DFT results

formula; space group; case; theory; remark; net spin magnetic moment per cell [μ_B]; maximum local spin moment [μ_B]
orthorhombic ordered Sn0.375Ge0.375Si0.25; Pmm2, no. 25; manganese-on-silicon substitution (next to 2 Ge and 2 Sn), 1 out of 8; GGA-PBEsol; doubtful: the moment doesn't fit the electron count, so bands are partly filled on this k-mesh; 3.608; 3.460
monoclinic Br2ClHK4; P2/m, no. 10; neutral interstitial copper atom, 32-atom host supercell; r2SCAN+D3(BJ); -; 1; 0.100